| formula | case | method | remark | result |
|---|---|---|---|---|
| a-In–Ga–Zn–O with cation ratio In:Ga:Zn = 5:1:6 | 10 O atoms (those within 4 Å of the defect) at interstitial H (charge -1; as H on metal; nearest metals Zn at 1.6 Å, Zn at 1.7 Å, In at 2.7 Å, In at 3.4 Å and Ga at 3.6 Å) | DFT (r2SCAN) | not checked against measurements; a learned potential made the glass; usually not the lowest form at this charge; includes a lasting rearrangement of the glass; without the cell's charged background, about 0.2 eV higher per unit of positive charge | mean initial-state O 1s binding-energy shift (relative to the same atoms without the defect) -0.37 eV |
| a-InGaZnO<sub>4</sub> model prepared by cooling at 270 K/ps | 12 O atoms (those within 4 Å of the defect) at interstitial H (charge -1; as H on metal; nearest metals Ga at 1.7 Å, Zn at 1.8 Å, Zn at 2.6 Å, In at 3.0 Å and Ga at 3.1 Å) | DFT (r2SCAN) | not checked against measurements; a learned potential made the glass; usually not the lowest form at this charge; without the cell's charged background, about 0.2 eV higher per unit of positive charge | mean initial-state O 1s binding-energy shift (relative to the same atoms without the defect) -0.16 eV |
| a-In–Ga–Zn–O with cation ratio In:Ga:Zn = 2:1:1 | 99 O atoms, quenched sample no. 7, free of defects | DFT (r2SCAN) | not checked against measurements; a learned potential made the glass | mean initial-state O 1s binding-energy shift (of the 3 bonded to 2 Ga and 1 Zn, relative to the mean of all) 0.08 eV; mean initial-state O 1s binding-energy shift (of the 3 bonded to 1 Ga and 2 Zn, relative to the mean of all) -0.18 eV; mean initial-state O 1s binding-energy shift (of the 18 bonded to 2 In and 1 Ga, relative to the mean of all) -0.07 eV; mean initial-state O 1s binding-energy shift (of the 8 bonded to 2 In, 1 Ga and 1 Zn, relative to the mean of all) 0.25 eV; mean initial-state O 1s binding-energy shift (of the 6 bonded to 2 In and 1 Zn, relative to the mean of all) -0.31 eV; mean initial-state O 1s binding-energy shift (of the 8 bonded to 3 In, relative to the mean of all) -0.25 eV |
| a-In–Ga–Zn–O with cation ratio In:Ga:Zn = 3:1:2 | 11 non-hydroxyl O atoms (those within 4 Å of the defect) at interstitial H (charge -1; as a hydroxyl; nearest metals Zn at 2.3 Å, In at 2.4 Å, In at 2.7 Å, In at 2.8 Å and In at 3.0 Å) | DFT (r2SCAN) | not checked against measurements; a learned potential made the glass; metals trap two of the electrons, and in HSE06 such forms are almost never as stable as charge +1; includes a lasting rearrangement of the glass; without the cell's charged background, about 0.2 eV higher per unit of positive charge | mean initial-state O 1s binding-energy shift (relative to the same atoms without the defect) 0.20 eV |